Formula	Space group	Method	Theoretical maximum gap around the Fermi energy [eV]	Theoretical energy separation between the highest filled and lowest empty states [eV]	lab value
yttrium vanadate (YVO4)	C2/c, monoclinic	r2SCANh	4.012	4.012	YVO4 (I41/amd): band gap 3.8 eV